First-principles data

PBEsol run on (Ga, Li) co-doped rutile TiO2 (1 Ti-site Ga and 1 interstitial Li in 16 f.u.), lowest arrangement found, stress-free, space group Cm, the ideal rutile cell's axes a ≤ b (remark: not checked against measurements; the rutile cell can't hold a distortion that may lower it; undoped rutile TiO2 comes out much too soft; includes local shifts around the defects) finished: mean Ti polar displacement along the a axis = 0.004 angstrom, mean Ti polar displacement along the b axis = 0.004 angstrom, avg. Ti polar shift ∥ c = 0.000 angstrom, ionic polarization calculated from formal charges = 1.0 μC cm⁻²
PBEsol run on perovskite BaTiO3 with 2 Ba replaced by Y and 2 Ti by Al in a supercell of 8 formula units, one quasi-random cell, stress-free, space group Cm, pseudocubic axes a ≤ b ≤ c (remark: not checked against measurements; its symmetry isn't settled; includes local shifts around the defects) finished: mean Ti polar displacement along the a axis = 0.014 angstrom, mean Ti polar displacement along the b axis = 0.014 angstrom, avg. Ti polar shift ∥ c = 0.147 angstrom
PBEsol run on perovskite SrTiO3 with 2 Sr replaced by Ba and 2 Ti by Zr in a supercell of 8 formula units, one quasi-random cell, stress-free, space group Cc, pseudocubic axes a ≤ b ≤ c (remark: not checked against measurements; omits the quantum motion that keeps real SrTiO3 non-polar; includes local shifts around the defects) finished: mean Ti polar displacement along the a axis = 0.069 angstrom, mean Ti polar displacement along the b axis = 0.069 angstrom, avg. Ti polar shift ∥ c = 0.142 angstrom